Computed values

According to r2SCAN+rVV10, F-43m AlSb(110) on P-4m2 InGaSb2(100) [zincblende (110)], fit 2 has a work of separation of 1.35 J/m², a shortest distance across of 2.67 Å and an interface dipole of -0.0304 eV.

At the r2SCAN+rVV10 level, hexagonal WSe<sub>2</sub> (0001) with a rhombohedral SnSb<sub>2</sub>Te<sub>4</sub> (0001) overlayer shows a work of separation of 0.268 J/m², a shortest distance across of 3.67 Å and an interface dipole of 0.00664 eV.

According to r2SCAN+rVV10, trigonal BaMg<sub>2</sub>Bi<sub>2</sub> (10-11) with a cubic La<sub>2</sub>O<sub>3</sub> (110) overlayer has a work of separation of 1.06 J/m², a shortest distance across of 1.95 Å and an interface dipole of -1.91 eV.

According to r2SCAN+rVV10, orthorhombic GeSe (100) with a cubic CsCl (110) overlayer has a work of separation of 0.275 J/m², a shortest distance across of 3.36 Å and an interface dipole of -0.611 eV.

At the r2SCAN+rVV10 level, Fm-3m Au(111) on P63/mmc Sc2O2S(0001) (remark: this method failed a lab check: work of separation) shows a work of separation of 0.647 J/m².

At the r2SCAN+rVV10 level, orthorhombic NiSi (111) with a rutile RuO<sub>2</sub> (110) overlayer shows a work of separation of 2.51 J/m², a shortest distance across of 1.64 Å and a contact potential of 0.663 eV.

According to r2SCAN+rVV10, rhombohedral RbNdO<sub>2</sub> (10-14) with a hexagonal NiSb (10-11) overlayer (remark: this method failed a lab check: work of separation) has a work of separation of 1.16 J/m².

According to r2SCAN+rVV10, cubic CsPbBr<sub>3</sub> (110) with a cubic InSb (110) overlayer has a work of separation of 0.369 J/m², a shortest distance across of 2.81 Å and an interface dipole of 0.272 eV.